First-principles data

compound  symmetry  case  functional  result
Mn3Si2Se6  P-31c  (10-10) surface  r2SCAN meta-GGA  specific surface energy 0.41 J/m²
K₃Nb₈O₂₁  No. 193  -  r2SCAN meta-GGA  mass density 4.52 g/cm³; decomposition energy (negative if stable) -5 meV/atom; atomisation energy per atom 6.39 eV atom⁻¹; density of states at the Fermi level 0.18 per eV per atom
TiSi  Fm-3m  -  r2SCAN meta-GGA  average volume per atom 16.5 Å³/atom
ilmenite-type zinc metagermanate  -  -  DFT (PBEsol)  formation energy -1.65 eV atom⁻¹